A neutral Cu vacancy in Ba2CuScO4 in P4/mmm (32-atom cell, from the pure elements) was studied in GGA-PBE (remark: doubtful: it includes the strain energy of another functional's geometry), where its formation energy equals 1.98 eV.
A neutral vacant Cr site (Va$_{\mathrm{Cr}}$) in MoCrC$_{2}$ in P6$_{3}$/mmc (32 atoms per supercell, pure elements as reference) was studied in SevenNet-0 (machine-learned potential), where its formation energy equals 3.16 eV.
Sn$_{2}$GeSeTe$_{2}$ in P3m1 was studied in MACE-MPA-0 (machine-learned potential), where its compression modulus equals 25 GPa.
Within DFT-LDA, the ordered AlP$_{0.8}$As$_{0.2}$ (11$\bar{2}$0) surface in R3m (slab thickness = 5.9 Å) is found to have an electron affinity (EA) of 5.29 eV.
A 2D sheet of HfNbS$_{4}$ in P2/m (thickness 1 layer) was studied in rev-vdW-DF2, where its computed energy band gap equals 0.00 eV.
Within GGA-PBEsol, the (010) surface of HfZrO4 in P21/m (3.6 Å film) is found to have an E$_{surf}$ of 0.99 J/m^2.
A 2D sheet of GeCrTe$_{3}$ was studied in GGA-PBEsol, where its max. atomic spin moment m$_{s}$ equals 2.799 μ_B.
Within r²SCAN, the (10-10) surface of α-Ta2C in P-3m1 (5.4 Å film) is found to have an E$_{vac}$ − E$_{F}$ of 3.66 eV.